free-standing (110) slab of tetragonal (P42/nmc) Hf0.5Zr0.5O2 with 4 cation layers, Miller indices referred to a 3.6 × 3.6 × 5.2 Å cell, alternating Hf and Zr planes, 2 O each replaced by 2 F per surface per 26 Å² cell by HSE06 on r2SCAN+rVV10 geometries (remark: not checked against measurements) => energy of the crystal that it was cut from relative to the bulk monoclinic (P21/c) phase 124.8 meV per cation
free-standing (100) slab of tetragonal (P42/nmc) ZrO2 with 6 cation layers, indices in the a, b, c = 3.6, 3.6, 5.2 Å setting, adsorbate-free by one-shot HSE06 on r2SCAN+rVV10 orbitals and geometries (remark: not checked against measurements) => energy of the crystal that it was cut from relative to the bulk monoclinic (P21/c) phase 96.6 meV per cation
a free-standing (111) film of 5 cation layers cut from polar orthorhombic (Pca21) HfO2, polar axis c, with 2 × (OH⁻ added on the positive face and H⁺ added on the negative face) per 45 Å² cell by LDA on r2SCAN+rVV10 geometries (remark: not checked against measurements) => energy of the crystal that it was cut from relative to the bulk monoclinic (P21/c) phase 48.6 meV per cation